Calculated properties

[PBEsol] potassium zirconium tungsten oxide (K2ZrWO6) in P4/mmm, #123, Al atom occupying a Zr lattice site, 1 out of 4: density of states within about 0.4 eV of the Fermi energy = 0.125 states/eV per atom
[r²SCAN] ThCr2B6 in Immm, F substituting for B (site 2 of 2), 5.56% F: density of states within about 0.4 eV of the Fermi energy = 0.430 states/eV per atom
[PBE] MoSi4C5 in R3m, N substituting for C (site 1 of 5), 6.67% N (remark: doubtful: the average over energy may be far from the value at the Fermi level itself, and can even change the other way): density of states within about 0.4 eV of the Fermi energy = 0.204 states/eV per atom
[PBEsol] Mg-Cu-Zn compound MgCuZn in Imma, #74, Cd atom occupying a Mg lattice site, 8.33% Cd substitution: density of states within about 0.4 eV of the Fermi energy = 0.270 states/eV per atom
[PBEsol] orthorhombic PtSi in Pnma, neutral Si interstitial, 32-atom cell: density of states within about 0.4 eV of the Fermi energy = 0.314 states/eV per atom
[r²SCAN] Pd-Al compound PdAl2 in Fm-3m, #225, neutral N interstitial, 48-atom simulation cell (remark: doubtful): density of states within about 0.4 eV of the Fermi energy = 0.317 states/eV per atom
[PBE] Ti5Ni2PdSi8 in Pm: density of states within about 0.4 eV of the Fermi energy = 0.480 states/eV per atom, energy of mixing ΔE_mix (reference states: Ti5Pd3Si8 and Ti5Ni3Si8, both in space group Pm) = 27.05 meV per atom
[r²SCAN] barium iron lead oxide (BaFe2PbO6) in P4/mmm, #123, F atom occupying an O lattice site (6-fold site), 16.7% F substitution: density of states within about 0.4 eV of the Fermi energy = 0.177 states/eV per atom, spin polarization near the Fermi level = 25.75 %, cell spin magnetic moment = 9.026 Bohr magnetons, largest local magnetic moment (spin contribution) = 3.802 Bohr magnetons
[LDA] PdPTe in Cm, #8, neutral Te vacancy defect, 24-atom simulation cell: density of states within about 0.4 eV of the Fermi energy = 0.433 states/eV per atom
[PBEsol] HfMoCN in P3, #143, neutral Mo vacancy defect (3-fold site), 36-atom simulation cell: density of states within about 0.4 eV of the Fermi energy = 0.320 states/eV per atom
[GFN1-xTB (tight binding)] SnGe6Si in P3m1, neutral Ge-on-Sn antisite, 32-atom cell: density of states within about 0.4 eV of the Fermi energy = 0.083 states/eV per atom
[r²SCAN] Zr2Ti3N5 in C2/m, neutral Zr-on-Ti antisite (site 1 of 2), 30-atom cell: density of states within about 0.4 eV of the Fermi energy = 0.391 states/eV per atom